{"compound": "Rb2KAs", "space_group": "P63/mmc", "system": "(0001) surface, 10.7 Å film", "method": "LDA", "VBM depth below vacuum [eV]": 2.26}
{"compound": "trigonal SrInAlGe₂", "space_group": "P3m1", "system": "(112̄0)-oriented surface, 8.7 Å film", "method": "HSE", "VBM depth below vacuum [eV]": 3.74}
{"compound": "PtS2", "space_group": "P63mc", "system": "sheet, 4 layers", "method": "rev-vdW-DF2", "remark": "doubtful", "VBM depth below vacuum [eV]": 6.07}
{"compound": "Mg3SeTe2", "space_group": "Cc", "system": "(010) surface, 20.0 Å film", "method": "WC", "VBM depth below vacuum [eV]": 5.67}
{"compound": "tetragonal RaPo₃", "space_group": "P4/mbm", "system": "(100)-oriented surface, 8.2 Å film", "method": "BEEF-vdW", "VBM depth below vacuum [eV]": 5.06}
{"compound": "monoclinic HfZrS₂Se₂", "space_group": "Cm", "system": "2D slab, 2 layers", "method": "vdW-DF3-opt2", "VBM depth below vacuum [eV]": 6.02}
{"compound": "Cd2ZnSe3", "system": "(110) film, about 8 Å thick ({21-30} on the underlying hexagonal axes), with Te for the outermost Se", "method": "GGA-PBEsol", "VBM depth below vacuum [eV]": 5.67}
{"compound": "triclinic MgTiO₃ (magnesium metatitanate)", "space_group": "P1̄", "system": "(100)-oriented surface, 20.1 Å film", "method": "HISS", "VBM depth below vacuum [eV]": 7.21}
{"compound": "monoclinic Sr₂ZnNBi", "space_group": "P2₁/m", "system": "(010)-oriented surface, 6.3 Å film", "method": "HISS", "remark": "doubtful", "VBM depth below vacuum [eV]": 4.03}
{"compound": "hexagonal Li₃As (trilithium arsenide)", "space_group": "P6₃/mmc", "system": "(0001)-oriented surface, 3.9 Å film", "method": "GGA-PBEsol", "VBM depth below vacuum [eV]": 2.89}
{"compound": "tetragonal BaNiAuP", "space_group": "P4/nmm", "system": "(100)-oriented surface, 3.9 Å film", "method": "MVS", "VBM depth below vacuum [eV]": 4.46}
{"compound": "monoclinic CaV₂O₆ (calcium metavanadate)", "space_group": "C2/c", "system": "(001)-oriented surface, 5.6 Å film", "method": "HISS", "VBM depth below vacuum [eV]": 10.16}
{"compound": "monoclinic BiNbO₄ (bismuth orthoniobate)", "space_group": "C2/c", "system": "(010)-oriented surface, 11.2 Å film", "method": "r2SCAN+D3(BJ)-ATM", "VBM depth below vacuum [eV]": 7.57}
{"compound": "Cs2LiSb", "space_group": "Cmcm", "system": "(010) surface, 8.7 Å film", "method": "r²SCAN", "VBM depth below vacuum [eV]": 1.39}
{"compound": "monoclinic MgSbSe₂I", "space_group": "C2/m", "system": "(010)-oriented surface, 6.1 Å film", "method": "r²SCAN", "VBM depth below vacuum [eV]": 5.30}
{"compound": "Cs2PdSb2", "space_group": "Cmcm", "system": "(010) surface, 15.1 Å film", "method": "HLE17", "VBM depth below vacuum [eV]": 2.87}